At the BEEF-vdW level, Ba4Au3 [P-1, #2] shows a N(E) within ~0.4 eV of EF of 0.728 states/eV per atom.

At the DFT (PBEsol) level, Fe substituting for Cu (4-fold site) in Mn3Cu3Se8 [R-3m] (1 in 6) shows a N(E) within ~0.4 eV of EF of 0.669 states/eV per atom, a spin polarisation near the Fermi level of -20.19 %, a total spin magnetic moment of the cell of 17.2 μ_B and a highest spin magnetic moment among all atomic sites of 2.608 μ_B.

According to r2SCAN meta-GGA, the point defect Hf_Zr (15-fold site) in Zr5Ge3 [P63/mcm, #193] (1 in 20) has a N(E) within ~0.4 eV of EF of 0.493 states/eV per atom.

At the DFT (PBEsol) level, V substituting for Pd in PdSe2 [Pa-3] (1 in 8) shows a N(E) within ~0.4 eV of EF of 0.610 states/eV per atom.

According to WC, a neutral Sc-on-Au antisite in ScAu4Zn3 [P4/mmm] (32-atom cell) has a N(E) within ~0.4 eV of EF of 0.396 states/eV per atom.

At the HSE06 hybrid DFT level, CaPd2Sn [P63/mmc, #194] shows a N(E) within ~0.4 eV of EF of 0.398 states/eV per atom.

At the r2SCAN meta-GGA level, the point defect In_Sb in Ca5Sb3 [P63/mcm, #193] (1 in 12) shows a N(E) within ~0.4 eV of EF of 0.258 states/eV per atom.

According to r2SCAN meta-GGA, the point defect Si_In in La4InGa2 [R-3m, #166] (1 in 4) has a N(E) within ~0.4 eV of EF of 0.876 states/eV per atom.

According to r2SCAN meta-GGA, Pt6AlGa [I-42m, #121] has a N(E) within ~0.4 eV of EF of 0.493 states/eV per atom and a mixing energy relative to Pt3Al and Pt3Ga in the I4/mcm structure of 1.777 meV/atom.

According to LAK, ZrRu2Si2 [I4/mmm, #139] has a N(E) within ~0.4 eV of EF of 0.381 states/eV per atom.

At the PBEsol+SOC level, the point defect Ni_In (4-fold site) in In3S4 [Fd-3m, #227] (8.33% Ni) shows a N(E) within ~0.4 eV of EF of 0.198 states/eV per atom.

At the DFT (PBEsol) level, CoTeS2 [R-3m, #166] shows a N(E) within ~0.4 eV of EF of 0.482 states/eV per atom, an elastic tensor component C11 of 133.7 GPa, an elastic tensor component C12 of 105.4 GPa, an elastic tensor component C13 of 51.39 GPa, an elastic tensor component C33 of 208.5 GPa and an elastic tensor component C44 of -2.81 GPa.

According to DFT (PBEsol), TaW3Mo2 [P4/mmm, #123] has a N(E) within ~0.4 eV of EF of 0.456 states/eV per atom, a modulus of rigidity (Hill average) of 138.8 GPa, a Young's modulus (Voigt–Reuss–Hill average) of 358.9 GPa, an elastic tensor component C11 of 507.9 GPa, an elastic tensor component C12 of 183.5 GPa and an elastic tensor component C13 of 178.4 GPa.

At the HSE06 hybrid DFT level, Sn substituting for Zn (site 3 of 4) in Mg3RhZn8 [R3m] (3.12% Sn) shows a N(E) within ~0.4 eV of EF of 0.204 states/eV per atom.

According to HSE12, the neutral point defect Vac_Ta in TaFe4Zn [F-43m, #216] (24-atom cell) has a N(E) within ~0.4 eV of EF of 0.395 states/eV per atom, a spin polarisation near the Fermi level of -23.94 %, a total spin magnetic moment of the cell of 40.16 μ_B and a highest spin magnetic moment among all atomic sites of 2.977 μ_B.

At the mBEEF level, the neutral point defect Va_V (site 2 of 2) in RbVSe2 [Fddd, #70] (32-atom cell) shows a N(E) within ~0.4 eV of EF of 0.389 states/eV per atom, a spin polarisation near the Fermi level of 71.52 %, a total spin magnetic moment of the cell of 10.99 μ_B and a highest spin magnetic moment among all atomic sites of 1.999 μ_B.

At the DFT (PBEsol) level, MgPdNiO4 [Imma] shows a N(E) within ~0.4 eV of EF of 0.365 states/eV per atom, a spin polarisation near the Fermi level of 34.43 % and a highest spin magnetic moment among all atomic sites of 1.405 μ_B.

According to HSE06 hybrid DFT, the neutral point defect Vac_Zr (14-fold site) in Zr5AgIn3 [P63/mcm, #193] (36-atom cell) has a N(E) within ~0.4 eV of EF of 0.620 states/eV per atom.

According to r2SCAN meta-GGA, the point defect Br_O (next to 1 Ir) in Ba2IrO4 [I4/mmm, #139] (1 in 20) has a N(E) within ~0.4 eV of EF of 0.433 states/eV per atom.

According to r2SCAN+rVV10, TiPd6In [P4/mmm, #123] has a N(E) within ~0.4 eV of EF of 0.469 states/eV per atom.

According to HSE06 hybrid DFT, Sn4Ge6SiC [Cm] has a N(E) within ~0.4 eV of EF of 0.060 states/eV per atom and a mixing energy relative to Sn2Ge3C and Sn2Ge3Si in the Imm2 structure of 8.867 meV/atom.

According to r2SCAN meta-GGA, the neutral point defect Vac_Ga in Fe2GaAl [Fm-3m, #225] (32-atom cell) has a N(E) within ~0.4 eV of EF of 0.661 states/eV per atom, a spin polarisation near the Fermi level of -46.79 % and a highest spin magnetic moment among all atomic sites of 2.751 μ_B.

According to OFR2, an ultrathin sheet of Nb2Se3 has a N(E) within ~0.4 eV of EF of 0.408 states/eV per atom.

According to mBEEF, the point defect Ta_Nb in Ti2NbMo5 [I4/mmm, #139] (1 in 4) has a N(E) within ~0.4 eV of EF of 0.956 states/eV per atom.